When Rb4TeSSe4 [Cm] (+0.8% biaxial strain in the (100) plane) is calculated with SCAN+rVV10, the calculated min. direct gap is 1.093 eV.
We ran r2SCAN meta-GGA on Ga7N3Sb2As2 [P1] and found that its lattice parameter a is 6.434 angstrom, its b-axis length is 6.463 angstrom, its unit cell dimension c is 6.464 angstrom, its mass density is 5.972 g/cc and its mean nearest-neighbour distance is 2.174 angstrom.
We ran r2SCAN meta-GGA on Cs2UO4 (cesium uranate) [I4/mmm] (+0.75% biaxial strain parallel to (001)) and found that its lowest Γ-point phonon frequency excluding acoustic modes (imaginary reported as negative) is 66.52 cm^-1, its mean high-frequency relative permittivity is 3.789, its polarization-averaged long-wavelength refractive index is 1.946 and its birefringence Δn (ne − no) is -0.212.
When In4Al3P4As3 [R3m] is calculated with r2SCAN meta-GGA, the atomic volume is 24.5 Å³/atom.
We ran rMS-RPBEl on AuNdO2 [R-3m] and found that its net magnetic moment μ is 0.74 μB/atom.
When Mo4MnGaSe8 [F-43m] (-2% biaxial strain in the (111) plane) is calculated with r2SCAN meta-GGA, the net magnetic moment μ is 0.29 μB/atom.
When Rb2TeO2F4 [I4/m] is calculated with r2SCAN meta-GGA (remark: doubtful: two programs disagree under PBEsol), the atomic volume is 18.9 Å³/atom.
Experimentally, unstrained MoC (NaCl type, Fm-3m) has a band gap of 0 eV (a metal, no gap). When gamma-molybdenum monocarbide [P-6m2] (+1.5% biaxial strain parallel to (0001)) is calculated with HISS, the calculated Eg is 0.00 eV.